Simulation summary

Within rev-vdW-DF2//r²SCAN+rVV10, the reaction O-H* + HfI4 → O-HfI3* + HI on amorphous SiO2 with 4.1×10¹⁴ OH/cm² (cell footprint 1.45 nm²) (remark: not checked against measurements; one patch of a glass that a learned potential made; the slab has a lower form) is found to have a ΔE, separated reactants → adsorbed products of -0.70 eV, a reaction energy from the separated reactants to the separated products of -0.41 eV and a byproduct desorption energy, E_des of 0.29 eV.
Within r²SCAN+rVV10//rev-vdW-DF2, the dissociation of adsorbed MoO(NH)(OH) into adsorbed Mo(NH)(OH) and O on Mo/N-terminated β-Mo2N(001) (remark: this method puts whole depositions too far uphill) is found to have a reaction energy at infinite separation of the adsorbed species of 0.25 eV.